First-principles data

Formula & Space group & Functional & Result \\
\hline
triclinic V$_3$O$_2$F$_6$ & P$\bar{1}$ & r2SCAN+U shifted to the HSE06 gap & refractive index at long wavelengths 1.99; electronic permittivity 3.95; refractive index at 589 nm 2.39; birefringence at long wavelengths 0.742; birefringence at 589 nm 1.493; onset of direct absorption at 1 per μm 2.21 eV \\
triclinic RbNa$_5$Be$_8$O$_{11}$ & P$\bar{1}$ & r2SCAN shifted to the HSE06 gap & onset of direct absorption at 1 per μm 5.83 eV; theoretical onset above band gap 0.29 eV; onset of direct absorption at 10 per μm 7.55 eV; direct absorption at 589 nm 0.00 per μm; efficiency of an ideal solar cell 0.5 μm thick by direct absorption 0.0 % \\